Simulation summary

CsGeBrI2 (P1), neutral Ge vacancy, 30-atom cell by mTASK → theoretical width of the largest electronic gap close to EF 1.148 eV, theoretical E_LUMO − E_HOMO 0.000 eV
In2Ga4Te3S3, Bi substituting for Te (next to 3 Ga) in a sheet, 1 in 9 by HSE06 → theoretical width of the largest electronic gap close to EF 1.423 eV, theoretical E_LUMO − E_HOMO 0.000 eV
H2MnOCl2 (Pnma) by DSH → theoretical width of the largest electronic gap close to EF 7.283 eV, theoretical E_LUMO − E_HOMO 7.283 eV, max. atomic spin moment ms 4.682 μ_B
AcIrH6 (R-3m), Lu substituting for Ac, 1 in 4 by HSE06 → theoretical width of the largest electronic gap close to EF 3.876 eV, theoretical E_LUMO − E_HOMO 3.876 eV